Computed values

Compound & Case & Theory & Remark & ¹⁷O C_Q [MHz] & Asymmetry η$_Q$ of the quadrupole coupling tensor \\
\hline
amorphous-phase InGaZnO$_4$ & O atom (bonded to 1 In, 1 Ga and 2 Zn at 1.89 to 2.34 Å), non-defective cell, melt-quench realization 2 & r2SCAN & such values missed their lab check; a learned potential made the glass & 3.68 & 0.22 \\
amorphous Ga2O3 & O atom (bonded to 3 Ga; 3.45 Å from the defect) at an O vacancy holding one H (charge +1; as H on metal; the missing O was bonded to 3 Ga; nearest metals Ga at 1.9 Å, Ga at 2.2 Å, Ga at 2.3 Å, Ga at 3.3 Å and Ga at 3.7 Å) & r2SCAN & such values missed their lab check; a learned potential made the glass & 6.44 & 0.14 \\